1. loss of one O atom from adsorbed MoO₂I₂ to the Mo(321) surface, leaving MoOI₂* and O*, at a NH precoverage of 12.6 per nm², 1.11 nm² cell: RPBE//rev-vdW-DF2 (remark: the barrier may be too high, as the path starts above the reactants' lowest state; the layer rearranges into a higher form than its reference, and a lower one may exist) energy of the transition state relative to the gas-phase reactant -0.96 eV, energy of the transition state less that on the clean surface, both relative to the gas 3.76 eV
2. reaction Ir(Me-amd)(CO)2* → Ir(Me-amd)(CO)* + CO* on Ir(111) precovered with 7.4 Si per nm², 1.61 nm² cell, Me-amd: N,N'-dimethylacetamidinate: RPBE//rev-vdW-DF2 (remark: the barrier may be far too high, as the path may not begin at the reactant's lowest pose) energy of the transition state relative to the gas-phase reactant 0.26 eV
3. elementary step *CH₃OH → *CH₂OH + *H on Rh(111) in the presence of 1.9 adsorbed MeCp per nm², 1.57 nm² cell: rev-vdW-DF2 (remark: this method missed its lab check on clean surfaces' barriers; any barrier to entering the layer is left out) energy of the transition state relative to the gas-phase reactant 0.09 eV
4. the reaction Ni(iPr-amd)2* → Ni(CH3CH(CH3)NC(CH3)NC(CH3)CH3)(iPr-amd)* + H* on Al/Ni-terminated NiAl(110) precovered with 1.8 CH3CH(CH2)CH3 per nm², 1.64 nm² cell, iPr-amd: N,N'-diisopropylacetamidinate: rev-vdW-DF2 (remark: this method missed its lab check on clean surfaces' barriers; any barrier to entering the layer is left out) energy of the transition state relative to the gas-phase reactant -0.53 eV